When BiGa₃Sb₂Se₆Te₃ (space group P31m, No. 157) is calculated with r2SCAN+D3(BJ), the volumetric mass density is 6.405 g/cc, the nearest-neighbor distance averaged over all atoms is 2.748 angstrom, the unit-cell edge length a is 6.825 angstrom, the lattice parameter c is 9.758 angstrom, the avg. distance from Sb to its 6 NNs is 2.962 angstrom and the avg. distance from Bi to its 6 NNs is 2.996 angstrom. When Ni₈PdAgSr₂ (space group P6̄m2, No. 187) is calculated with r2SCAN meta-GGA, the volumetric mass density is 7.701 g/cc, the nearest-neighbor distance averaged over all atoms is 2.545 angstrom, the unit-cell edge length a is 5.163 angstrom, the lattice parameter c is 8.023 angstrom and the avg. distance from Ni to its 6 NNs is 2.472 angstrom. When PbSn₄Ge₃Se₂Te₆ (space group Pm, No. 6) is calculated with DFT (PBEsol), the volumetric mass density is 6.655 g/cc, the nearest-neighbor distance averaged over all atoms is 2.924 angstrom, the unit-cell edge length a is 7.463 angstrom, the cell length b is 4.288 angstrom, the lattice parameter c is 14.44 angstrom and the conventional-cell β is 99.97 °. We ran DFT (PBEsol) on Sr2UCuAgS5 (space group Cm) and found that its volumetric mass density is 5.708 g/cc, its nearest-neighbor distance averaged over all atoms is 2.527 angstrom, its unit-cell edge length a is 13.10 angstrom, its cell length b is 3.945 angstrom, its lattice parameter c is 9.505 angstrom and its conventional-cell β is 118.1 °. We ran r2SCAN meta-GGA on La3Ga6SiGe5 (space group R3) and found that its volumetric mass density is 5.997 g/cc, its nearest-neighbor distance averaged over all atoms is 2.654 angstrom, its unit-cell edge length a is 7.591 angstrom, its lattice parameter c is 20.41 angstrom, its avg. distance from Ge to its 4 NNs is 2.578 angstrom and its avg. distance from Si to its 4 NNs is 2.523 angstrom. We ran r2SCAN meta-GGA on Bi₄Co₂Sc₅Zr₄Hf₃ (space group Amm2, No. 38) and found that its volumetric mass density is 8.769 g/cc, its nearest-neighbor distance averaged over all atoms is 2.791 angstrom, its unit-cell edge length a is 7.468 angstrom, its cell length b is 13.71 angstrom, its lattice parameter c is 7.693 angstrom and its avg. distance from Hf to its 2 NNs is 2.801 angstrom. When Au₃Ag₅ (space group Pmm2, No. 25) is calculated with r2SCAN meta-GGA, the volumetric mass density is 13.48 g/cc, the nearest-neighbor distance averaged over all atoms is 2.897 angstrom, the unit-cell edge length a is 2.918 angstrom, the cell length b is 5.835 angstrom, the lattice parameter c is 8.174 angstrom and the avg. distance from Au to its 11 NNs is 2.912 angstrom. We ran DFT (PBEsol) on LiNbO3-type ZnGeO₃ and found that its volumetric mass density is 6.438 g/cc, its nearest-neighbor distance averaged over all atoms is 1.905 angstrom, its unit-cell edge length a is 5.036 angstrom, its lattice parameter c is 13.11 angstrom and its avg. distance from Ge to its 6 NNs is 1.924 angstrom. We ran r2SCAN meta-GGA on VSiGe (space group P3₁12, No. 151) and found that its volumetric mass density is 6.245 g/cc, its nearest-neighbor distance averaged over all atoms is 2.527 angstrom, its unit-cell edge length a is 4.656 angstrom, its lattice parameter c is 6.445 angstrom, its avg. distance from Si to its 10 NNs is 2.624 angstrom and its avg. distance from Ge to its 10 NNs is 2.626 angstrom. We ran HSE06 hybrid DFT on Al₆PAs₂Sb₃ (space group Cm, No. 8) and found that its volumetric mass density is 3.848 g/cc, its nearest-neighbor distance averaged over all atoms is 2.482 angstrom, its unit-cell edge length a is 13.80 angstrom, its cell length b is 4.162 angstrom, its lattice parameter c is 11.76 angstrom and its conventional-cell β is 115.2 °. When WTaN₂ (space group Pc, No. 7) is calculated with r2SCAN meta-GGA, the volumetric mass density is 15.57 g/cc, the nearest-neighbor distance averaged over all atoms is 2.167 angstrom, the unit-cell edge length a is 4.075 angstrom, the cell length b is 4.076 angstrom, the lattice parameter c is 5.441 angstrom and the conventional-cell β is 112.0 °. We ran r2SCAN meta-GGA on In4Sn4BiSb3 (space group P-43m) and found that its volumetric mass density is 6.400 g/cc, its nearest-neighbor distance averaged over all atoms is 3.144 angstrom, its unit-cell edge length a is 7.314 angstrom, its avg. distance from Bi to its 4 NNs is 3.239 angstrom and its avg. distance from Sb to its 4 NNs is 3.144 angstrom. We ran DFT (PBEsol) on Pt₂Co₂Pd₄Fe (space group C2/m, No. 12) and found that its volumetric mass density is 13.41 g/cc, its nearest-neighbor distance averaged over all atoms is 2.604 angstrom, its unit-cell edge length a is 8.453 angstrom, its cell length b is 3.811 angstrom, its lattice parameter c is 8.002 angstrom and its conventional-cell β is 108.1 °. We ran r2SCAN+D3(BJ) on Ru2Ag3AuO10 (space group Pmm2) and found that its volumetric mass density is 6.266 g/cc, its nearest-neighbor distance averaged over all atoms is 1.898 angstrom, its unit-cell edge length a is 5.826 angstrom, its cell length b is 6.219 angstrom, its lattice parameter c is 6.456 angstrom and its avg. distance from Ag to its 4 NNs is 2.211 angstrom. When Ag₆La₂Sr (space group P6/mmm, No. 191) is calculated with r2SCAN meta-GGA, the volumetric mass density is 7.370 g/cc, the nearest-neighbor distance averaged over all atoms is 2.951 angstrom, the unit-cell edge length a is 8.289 angstrom, the lattice parameter c is 3.835 angstrom and the avg. distance from Ag to its 3 NNs is 2.763 angstrom. We ran r2SCAN meta-GGA on InRhCu10 (space group Cm) and found that its volumetric mass density is 9.418 g/cc, its nearest-neighbor distance averaged over all atoms is 2.525 angstrom, its unit-cell edge length a is 5.248 angstrom, its cell length b is 8.522 angstrom, its lattice parameter c is 6.846 angstrom and its conventional-cell β is 100.7 °.